Calculated properties

Q: What does PBEsol+DMFT at 600 K give for Ca3Fe2O5Cl2 (space group I4/mmm) (double counting: following, kelvin: 600)?
A: The magnetic-ion contribution to the states at the poorer edge of that gap is 52 %.